First-principles data

Crystal  System  Theory  Remark  Barrier height from the separately adsorbed reactants [eV]
reaction Ru(CH2CHCH2)2(cod)* + H* → Ru(CH2CHCH2)(cod)* + CH3CHCH2* on Ru(0001) precovered with 10.1 H per nm²  1.59 nm² cell, cod: 1,5-cyclooctadiene  r2SCAN+rVV10//rev-vdW-DF2  the same calculation in rev-vdW-DF2 missed its lab check on clean surfaces' barriers; the search may have missed a lower arrangement of the layer; only an estimate, as no saddle converged  1.37
surface step CHCCCHCCHO* + O* → CHCCCHCCO* + OH* on the (100) face of iridium  -  RPBE//rev-vdW-DF2  close to its periodic image, so may depend on the cell's size  1.34
surface step CH3CH* + O* → CH2CH* + OH* on the (100) face of rhodium  -  RPBE//rev-vdW-DF2  a lower path, on which other bonds change too, may exist  1.11